When a sheet of MoSe2 (+0.5% biaxial strain in its plane) is calculated with GFN1-xTB (tight binding), the ΔE vs. the undeformed cell is 0.485 meV/atom and the mean normal membrane stress (tension positive) is 0.468 N/m. We ran DFT-r2SCAN on Pb$_2$Sn$_2$Se$_3$S (I4/mmm) (external pressure of 1.5 GPa) and found that its lattice parameter a is 5.998 angstrom, its lattice parameter c is 12.02 angstrom, its volumetric mass density is 7.074 g/cm³, its ⟨d$_{NN}$⟩ is 2.972 angstrom, its minimum first-shell distance around S is 2.925 angstrom and its longest S bond length in the first coordination shell is 2.999 angstrom. When SiGe (R3m) (+1.6% biaxial strain in the (0001) plane) is calculated with DFT-PBE, the ΔE vs. the undeformed cell is 6.153 meV/atom and the avg. in-plane stress (+ = tension) is 2.710 GPa. When ordered NiGe$_{0.125}$Si$_{0.875}$ (R3) is calculated with MACE-MPA-0 (machine-learned potential), the shear modulus (VRH average) is 60.86 GPa, the polycrystalline Young's modulus (Hill) is 164.2 GPa, the stiffness matrix element C11 is 271.6 GPa, the stiffness matrix element C12 is 139.1 GPa, the stiffness matrix element C13 is 140.6 GPa and the stiffness matrix element C33 is 253.4 GPa. When Al$_7$N$_2$P$_3$As$_2$ (Cm) (external pressure of 1.5 GPa) is calculated with DFT-PBEsol, the longest Al bond length in the first coordination shell is 2.400 angstrom and the volumetric strain is -1.493 %. When Cs$_2$LiAsI$_6$ (P4/mmm) is calculated with PBE+D3(BJ), the electronic density of states near the Fermi level (within about 0.2 eV) is 0.349 states/eV per atom. We ran DFT-PBE on yttrium iron rhodium boride (Y$_5$Fe$_4$Rh$_{11}$B$_4$) (P4/mmm) and found that its ΔE$_f$ is -0.53 eV per atom. When perovskite sodium zinc fluoride ((001) in-plane biaxial strain of -3%) is calculated with DFT-PBEsol, the ΔE vs. the undeformed cell is 9.749 meV/atom and the avg. in-plane stress (+ = tension) is -4.196 GPa.